First-principles data

When Ga2In2As3Sb in Fmm2 is calculated with hybrid DFT (HSE06), the mean electron effective mass is 0.03 m_e.
When Ag5Al3 in Cmmm is calculated with rVV10, the density of states within about 0.2 eV of the Fermi level is 0.229 states/eV per atom.
When Ca2ScO3Cl in P4/nmm (at the lattice parameters of Sr2ScO3Cl) is calculated with r2SCAN+D3(BJ)-ATM, the lowest optical phonon at the zone centre (negative if imaginary) is -121.7 cm⁻¹, the mean electronic relative permittivity is 3.481, the long-wavelength refractive index (mean over directions) is 1.866 and the birefringence (extraordinary less ordinary index) is -0.032.
When Sc2SbS in C2/m is calculated with hybrid DFT (HSE06), the density of states within about 0.4 eV of the Fermi level is 0.361 states/eV per atom.
When Cs2CrF5 in P4/mmm is calculated with hybrid DFT (HSE06), the volume is 22 Å³/atom.
When MnSnF6 in P-1 is calculated with DFT-PBEsol, the formation energy is -2.4 eV/atom.
When CoI3 in R-3 (at 3 GPa) is calculated with hybrid DFT (HSE06), the computed band gap is 1.3 eV.
We ran hybrid DFT (HSE06) on ScAgZnAl in F-43m and found that its mean Fermi velocity is 9.227 10⁵ m/s, its shear modulus (Hill average) is 37.52 GPa, its Young's modulus (Hill average) is 99.12 GPa, its elastic constant C11 is 116.6 GPa, its elastic constant C12 is 80.11 GPa and its elastic constant C44 is 60.52 GPa.
When InAlN2 in P-4m2 (at 6 GPa) is calculated with DFT-PBEsol (remark: doubtful), the mean electronic relative permittivity is 6.165, the mean lattice thermal conductivity at 300 K is 118.4 W/(m K), the lattice thermal conductivity across the c axis at 300 K is 134.0 W/(m K), the lattice thermal conductivity along the c axis at 300 K is 87.20 W/(m K), the mean lattice thermal conductivity at 300 K with a single isotope of each element is 119.9 W/(m K) and the long-wavelength refractive index (mean over directions) is 2.483.
When Hf2ZrN in Cmmm (+2.4% [010] uniaxial strain) is calculated with MACE-MPA-0 (machine-learned potential), the lowest optical phonon at the zone centre (negative if imaginary) is 75.96 cm⁻¹.
When Cs8AsPI2 in C2/m is calculated with M06-SX (remark: doubtful: the gap is so narrow that the bands may be crossed or inverted), the computed band gap is 0.1 eV.
When LaYSc2Ge2O10 in C2 is calculated with DFT (r2SCAN), the mean electron effective mass is 0.49 m_e.
We ran HSE06+D3(BJ) on Th3Se3H3IBr2 in Cm and found that its volume is 24 Å³/atom.
We ran DFT-PBEsol on CsKSb2SSe3 in P1 (-2.25% biaxial strain in the (001) plane) (remark: without LO-TO splitting) and found that its highest zone-center phonon frequency is 317 cm-1.
When InGaSe2I2 in Cm (+1.5% (010) biaxial strain) is calculated with HSE06+D3(BJ) (remark: without LO-TO splitting), the highest zone-center phonon frequency is 269 cm-1.
We ran PET-OMAD-S (machine-learned potential) on In4Ga2P3As3 in P3m1 and found that its volume is 25 Å³/atom.